DFT results

Ta2TiSiC4 (P3m1), +2% biaxial strain in the (10-10) plane, other dimensions held by DFT-HSE06 => density of states within about 0.2 eV of the Fermi level 0.407 states/eV per atom, energy relative to the unstrained cell 14.21 meV/atom, mean in-plane stress, positive in tension 8.604 GPa
FeCo3N (Pm-3m) by DFT (LDA) => density of states within about 0.2 eV of the Fermi level 0.864 states/eV per atom, spin polarisation near the Fermi level -63.33 %, largest spin moment on one atom 2.922 μB, magnetocrystalline anisotropy (positive for an easy axis) 0.000 meV/atom, magnetocrystalline anisotropy per volume (positive for an easy axis) 0.000 MJ/m³, orbital moment of the most magnetic element 0.108 μB
ZnPd$_2$Ni$_4$Nb (P$\bar{4}$m2, #115) by DFT-PBEsol => density of states within about 0.2 eV of the Fermi level 0.747 states/eV per atom
Ni$_5$PdFeMn (Amm2, #38) by DFT-PBEsol => density of states within about 0.2 eV of the Fermi level 0.718 states/eV per atom, spin polarisation near the Fermi level -38.04 %, shear modulus (Hill average) 103.1 GPa, Young's modulus (Hill average) 266.2 GPa, largest spin moment on one atom 3.316 μB, Poisson's ratio (Hill average) 0.291
PbWS$_2$Se$_2$ (P3m1, #156), cell parameters taken from WSnS$_2$Se$_2$ by DFT (LDA) => density of states within about 0.2 eV of the Fermi level 0.327 states/eV per atom
La2ScInN (P4/mmm) by DFT-r2SCAN => density of states within about 0.2 eV of the Fermi level 0.745 states/eV per atom, shear modulus (Hill average) 44.42 GPa, Young's modulus (Hill average) 111.9 GPa, elastic constant C11 144.5 GPa, elastic constant C12 17.99 GPa, elastic constant C13 61.09 GPa
Rh$_2$MnMg (Fm$\bar{3}$m, #225), cell parameters taken from MgTaRh$_2$ by DFT (LDA) => density of states within about 0.2 eV of the Fermi level 1.110 states/eV per atom, mean Fermi velocity 2.440 10⁵ m/s, spin polarisation near the Fermi level 57.18 %, largest spin moment on one atom 3.485 μB
In$_5$RuY (P4/mmm, #123) by TM => density of states within about 0.2 eV of the Fermi level 0.401 states/eV per atom
Sn$_2$AgPd$_2$Au (P3m1, #156) by DFT-PBEsol => density of states within about 0.2 eV of the Fermi level 0.340 states/eV per atom
In$_3$BN$_2$P$_2$ (P3m1, #156), -3.6% (0001) biaxial strain by vdW-DF3-opt1 => density of states within about 0.2 eV of the Fermi level 0.143 states/eV per atom
Ir$_2$Ge$_3$ (C2/c, #15) by mBEEF => density of states within about 0.2 eV of the Fermi level 0.234 states/eV per atom
RuNi4Al5 (P4/mmm), +1.5% uniaxial strain along [001] by LAK => density of states within about 0.2 eV of the Fermi level 0.448 states/eV per atom